- monoclinic InGaO3 (space group C2/m), at 10 GPa: DFT-LDA mean electron mass 0.21 electron masses
- WMo2S4Se2 (space group Cm), +0.75% uniaxial strain along [010]: GFN1-xTB (tight binding) (remark: doubtful) mean electron mass 0.92 electron masses
- CoBr2 (space group P-3m1): rVV10 (remark: doubtful) mean electron mass 5.14 electron masses
- Li4TiCO6 (space group C2): r2SCAN meta-GGA (remark: doubtful) mean electron mass 8.08 electron masses
- Si2CO6 (space group C2), +2.4% uniaxial strain along [010]: GGA-PBE mean electron mass 0.78 electron masses
- Ba3Mn2O8 (space group R-3m), +0.5% uniaxial strain along [0001]: GGA-PBEsol mean electron mass 1.64 electron masses
- BaPb2As2O8 (space group P1), -2% biaxial strain in the (010) plane: GLLB-SC mean electron mass 0.59 electron masses
- cubic perovskite YAlO3 (space group Pm-3m), at 7.5 GPa: r2SCAN meta-GGA mean electron mass 0.46 electron masses
- YGaAl2N4 (space group P-42m): TPSS mean electron mass 0.23 electron masses
- Mo2WS5Se (space group P3m1): PBE+D3(BJ) mean electron mass 0.58 electron masses
- β-HfNI: optB88-vdW mean electron mass 1.04 electron masses
- Sn4S2TeSe (space group Pm), +2.4% biaxial strain in the (001) plane, other dimensions held: rVV10 (remark: doubtful) mean electron mass 0.37 electron masses